Computed values

## LaPdGe (space group P-6m2)
r2SCAN results
germanium 4s occupation number per atom: 1.4
occupied Ge 4s band center relative to the Fermi level: -8.40 eV
germanium 4p occupation number per atom: 2.9
occupied Ge 4p band center relative to the Fermi level: -2.20 eV

## Ta2Nb4In3C3 (space group C2/c)
r2SCAN results
indium 5p occupation number per atom: 2.2
occupied In 5p band center relative to the Fermi level: -3.48 eV
carbon 2p occupation number per atom: 3.2
occupied C 2p band center relative to the Fermi level: -4.96 eV

## Ho2Ru3Ge5 (space group Ibam)
r2SCAN results
holmium 5d occupation number per atom: 2.1
occupied Ho 5d band center relative to the Fermi level: -2.99 eV
ruthenium 4d occupation number per atom: 7.5
occupied Ru 4d band center relative to the Fermi level: -2.64 eV
germanium 4s occupation number per atom: 1.3
occupied Ge 4s band center relative to the Fermi level: -9.28 eV

## Ba2GeSi3O10 (space group P2_1)
r2SCAN results
silicon 3p occupation number per atom: 0.9
mean energy of the filled silicon 3p states measured from the valence band edge: -4.32 eV
oxygen 2p occupation number per atom: 5.2
mean energy of the filled oxygen 2p states measured from the valence band edge: -2.35 eV

## Eu3MnO6 (space group R-3)
r2SCAN+U results
oxygen 2p occupation number per atom: 4.9
occupied O 2p band center relative to the Fermi level: -3.61 eV

## CsHS6 (space group P-1)
r2SCAN+rVV10 results
cesium 5p occupation number per atom: 6.0
mean energy of the filled cesium 5p states measured from the valence band edge: -8.05 eV
hydrogen 1s occupation number per atom: 0.7
mean energy of the filled hydrogen 1s states measured from the valence band edge: -6.65 eV
sulfur 3p occupation number per atom: 4.2
mean energy of the filled sulfur 3p states measured from the valence band edge: -3.56 eV

## Mg2PdBi (space group P4/mmm)
r2SCAN results
palladium 4d occupation number per atom: 9.7
occupied Pd 4d band center relative to the Fermi level: -3.29 eV
bismuth 6s occupation number per atom: 1.9
occupied Bi 6s band center relative to the Fermi level: -11.11 eV
bismuth 6p occupation number per atom: 3.8
occupied Bi 6p band center relative to the Fermi level: -3.17 eV

## Sc2Hf3Fe2 (space group C2/m)
r2SCAN results
scandium 3d occupation number per atom: 1.8
occupied Sc 3d band center relative to the Fermi level: -1.43 eV
hafnium 5d occupation number per atom: 3.2
occupied Hf 5d band center relative to the Fermi level: -1.86 eV
iron 3d occupation number per atom: 7.0
occupied Fe 3d band center relative to the Fermi level: -1.81 eV

## CaMg6Si2 (space group P4/mmm)
r2SCAN results
silicon 3p occupation number per atom: 4.0
occupied Si 3p band center relative to the Fermi level: -2.76 eV

## FePt7Cu4 (space group C2/m)
r2SCAN results
iron 3d occupation number per atom: 6.4
occupied Fe 3d band center relative to the Fermi level: -4.15 eV
platinum 5d occupation number per atom: 9.1
occupied Pt 5d band center relative to the Fermi level: -3.42 eV
copper 3d occupation number per atom: 9.7
occupied Cu 3d band center relative to the Fermi level: -2.54 eV

## CaBiCoO5 (space group P2_1/c)
r2SCAN+U results
oxygen 2p occupation number per atom: 5.1
mean energy of the filled oxygen 2p states measured from the valence band edge: -2.24 eV

## TlAs4F13 (space group I-4)
r2SCAN results
thallium 6s occupation number per atom: 2.0
mean energy of the filled thallium 6s states measured from the valence band edge: -1.23 eV
thallium 6p occupation number per atom: 0.3
mean energy of the filled thallium 6p states measured from the valence band edge: -3.43 eV
arsenic 4s occupation number per atom: 1.6
mean energy of the filled arsenic 4s states measured from the valence band edge: -5.97 eV